Computed values

Formula & Space group & Theory & N_4d(EF) of Nb in states/(eV·Nb atom) & N_4d(EF) of Pd in states/(eV·Pd atom) & N_5d(EF) of Au in states/(eV·Au atom) \\
\hline
Au4Nb5Pd & P4/mmm, no. 123 & r2SCAN & 1.04 & 0.28 & 0.17 \\